formula  theory  remark  calculated insulator bandgap E$_{g}$ [eV]
La$_{0.7}$Si$_{0.3}$O$_{1.65}$/Si stack  dielectric-dependent PBE0  a learned potential made the glass; this method failed its lab check  6.038
Si$_{0.8}$Ga$_{0.2}$O$_{1.9}$/GaAs stack  dielectric-dependent PBE0  a learned potential made the glass; this method failed its lab check  8.220